{"formula": "Ta5W4Mo", "sg": "P4/mmm", "case": "+3% uniaxial strain along [110]", "xc": "PBEsol", "DOS within ~0.2 eV of EF [states/eV per atom]": 0.646, "strain energy Es [meV per atom]": 9.922, "uniaxial tensile stress (negative in compression) [GPa]": 6.746}